crystal & space group & system & theory & remark & cell spin magnetic moment [Bohr magnetons] & maximum site-projected spin moment [Bohr magnetons] \\
\hline
BrHf$_{2}$IN$_{2}$ & - & substitutional Se impurity at the Br site in a sheet, 1 in every 4 substituted & revPBE & doubtful: the moment doesn't fit the electron count, so bands are partly filled on this k-mesh & 0.556 & 0.109 \\
LaPO4 & I41/amd & N substituting for O, 1 in 24 & r2SCAN+D3(BJ)-ATM & - & 1 & 0.498 \\
alpha-silicon nitride & - & neutral N vacancy (site 3 of 4), 28-atom supercell & BLYP & doubtful & 0.498 & 0.093 \\
HfGeO4 & I41/a & Bi substituting for Ge, 1 in 4 & r2SCAN+rVV10 & - & 1 & 0.163 \\
titanium orthosilicate & I-4 & substitutional Al impurity at the Si site, 1 in every 4 substituted & PBE & doubtful & 0.173 & 0.010 \\
Y2Bi2Se3Te3 & P1 & Cl substituting for Se (site 1 of 3), 1 in 9 & LDA & doubtful & 0.282 & 0.066 \\
Al$_{3}$C$_{3}$Sc & P6$_{3}$/mmc & neutral Al vacancy (4-fold site), 42-atom supercell & r²SCAN & doubtful: the moment doesn't fit the electron count, so bands are partly filled on this k-mesh & 1.848 & 0.232 \\
MoSSe & Cm & substitutional Bi impurity at the Mo site (next to 2 S and 4 Se), 1 in every 8 substituted & AM05 & doubtful & 0.000 & 0.000 \\
rutile-type calcium bromide & - & neutral Ca vacancy, 24-atom supercell & PBEsol & doubtful: the moment doesn't fit the electron count, so bands are partly filled on this k-mesh & 1.508 & 0.126 \\
manganese selenate & Cmcm & neutral Mn on the Se site, 36-atom supercell & RPBE & not the ground state & 31 & 4.299 \\
potassium niobate & Amm2 & neutral O vacancy (5-fold site), 30-atom supercell & PBE & doubtful: the moment doesn't fit the electron count, so bands are partly filled on this k-mesh & 0.577 & 0.208 \\
cobalt fluoride & P4$_{2}$/mnm & neutral F self-interstitial, 24-atom supercell & RPBE & - & 25 & 2.727 \\